Computed values

| Compound | Space group | Case | Method | Remark | Mass-weighted lattice relaxation ΔQ between the -1 and -2 charge states [amu^½ Å] | Maximum atomic displacement between charge states -1 and -2 [Å] |
|---|---|---|---|---|---|---|
| alpha-quartz SiO2 | P3221 | interstitial N, net spin 0 μB at charge -1 and 1 μB at charge -2, in a metastable form at charge -1 | HSE06 | one charge is never the lowest (negative U) | 6.35 | 0.78 |